AsGa3N2PSb (space group Cm)
functional: GGA-PBEsol
V/N: 17.8 A^3/atom

B1 indium nitride
functional: PBE+D3(BJ)
energy relative to wurtzite: 158.1 meV atom⁻¹

yttrium tantalate (space group P-4m2)
functional: AM05
remark: doubtful
m_e*: 0.65 m_e

Pb4S2SeTe (space group Cmmm)
functional: GGA-PBEsol
length of lattice vector a: 8.606 Å
unit-cell parameter b: 12.19 Å
c: 4.306 Å
D_calc: 8.084 g/cm^3
avg. NN distance r_NN: 3.013 Å